DFT results

transition-state theory on r2SCAN+rVV10 with PBEsol's prefactor run on a single Ta adatom at a close-packed step of Rh(100) (remark: this method missed its lab check on barriers; the program warned about an electronic state; the slab's magnetism may be an artefact) finished: rate constant k(25 °C) per path for descent of the step by hopping = 4e-24 s⁻¹, rate constant k(100 °C) per path for descent of the step by hopping = 5.9e-17 s⁻¹, rate constant k(250 °C) per path for descent of the step by hopping = 8.9e-09 s⁻¹, rate constant k(400 °C) per path for descent of the step by hopping = 0.00030 s⁻¹
transition-state theory on PBEsol with r2SCAN+rVV10's prefactor run on lone Cu adatom on stepped Ag(111) at the B step (triangular microfacet) (remark: the same calculation in r2SCAN+rVV10 missed its lab check on barriers) finished: rate constant k(25 °C) per path for descent of the step by hopping = 68000 s⁻¹, rate constant k(100 °C) per path for descent of the step by hopping = 2.2e+06 s⁻¹, rate constant k(250 °C) per path for descent of the step by hopping = 1.2e+08 s⁻¹, rate constant k(400 °C) per path for descent of the step by hopping = 1e+09 s⁻¹
transition-state theory on r2SCAN+rVV10 run on isolated Bi adatom at the A step of stepped Os(0001) (square microfacet) (remark: this method missed its lab check on barriers; only a scale, as the barrier is under 3 kT) finished: rate constant k(400 °C) per path for descent of the step by hopping = 6.9e+10 s⁻¹
transition-state theory on r2SCAN+rVV10 run on a single Mg adatom at a B step (with a triangular microfacet) of Zn(0001) (remark: this method missed its lab check on barriers) finished: rate constant k(25 °C) per path for descent of the step by hopping = 9.2e+10 s⁻¹